DFT results

Calculations on MgZn2S3 in #8 (Imm2 ordered phase) with PET-OMat-S (machine-learned potential) yield a volume of 21.2 Å³/atom.

Calculations on Ba2HgZnO4 in #123 (+1% isotropic strain within the (001) plane) with PBE yield a lattice constant a of 4.089 Å, a lattice constant c of 9.377 Å, a density of 6.403 g/cm³, a mean distance to the nearest neighbour of 2.204 Å, a shortest distance from Hg to its first shell of neighbours of 2.012 Å and a longest distance from Hg to its first shell of neighbours of 2.012 Å.

With PET-OMAD-S (machine-learned potential), we obtain for potassium phosphide in #194 an elastic constant C44 of 5.19 GPa, a Poisson's ratio (Hill average) of 0.301, a longitudinal speed of sound in a polycrystal of 3.561 km/s, a transverse speed of sound in a polycrystal of 1.900 km/s and an elastic Debye temperature of 194.8 K.

With vdW-DF-cx, we obtain for ScZnAlO4 in #160 a theoretical band gap of 3.40 eV.

Calculations on NbMoN2 in #156 with r2SCAN+rVV10 yield a density of states within about 0.2 eV of the Fermi level of 0.570 states/eV per atom and a mean Fermi velocity of 3.318 10⁵ m/s.

Experimentally, LiF (Fm-3m) at ambient pressure has a band gap of 14.2 eV (single crystal, direct). With PBE, we obtain for wurtzite lithium fluoride (P = 6 GPa) a theoretical smallest direct gap of 8.207 eV.

Calculations on CaAl2SnO6 in #155 (P = 5 GPa) with r²SCAN yield a volume of 9.7 Å³/atom.

With PBEsol, we obtain for CuAu-ordered GaAlN2 in P-4m2 a volume of 10.9 Å³/atom.

Calculations on Ba2SrHf3O9 in #65 (P = 5 GPa) with r²SCAN yield a lattice constant a of 5.812 Å, a lattice constant b of 17.42 Å, a lattice constant c of 4.107 Å, a density of 8.320 g/cm³, a mean distance to the nearest neighbour of 2.217 Å and a mean distance from the Hf site to its 6 nearest neighbours of 2.054 Å.

Calculations on InGaAlSb3 in P3m1 with AM05 yield a volume of 31.0 Å³/atom.

With LDA, we obtain for rock-salt hafnium nitride a density of states within about 0.2 eV of the Fermi level of 0.294 states/eV per atom and a mean Fermi velocity of 11.21 10⁵ m/s.

Experimentally, unstrained GaSb (zincblende, F-43m) has a density of 5.614 g/cm³. Calculations on 2H-gallium antimonide (-3% isotropic strain within the (10-10) plane) with PBEsol yield a lattice constant c of 6.884 Å, a density of 5.812 g/cm³, a mean distance to the nearest neighbour of 2.603 Å, a shortest distance from Sb to its first shell of neighbours of 2.603 Å, a longest distance from Sb to its first shell of neighbours of 2.631 Å and a strain normal to the (10-10) plane of 1.969 %.